Task: estimate the rev-vdW-DF2 result for the band of the antisymmetric deformation of CH3 bonded to Si (6 modes per cell) at the reacting site before the step O-SiMe3* + InMe3 → O-InMe2* + SiMe4 (earlier: SiMe3(NMe2) binds at O-H and loses NMe2 as HNMe2) on SiO2(101) (α-cristobalite, 4.9 single silanols/nm²) (cell area 1.6 nm²) (remark: such values missed their lab check in r2SCAN+rVV10).
Answer: intensity-weighted mean harmonic frequency 1414 cm⁻¹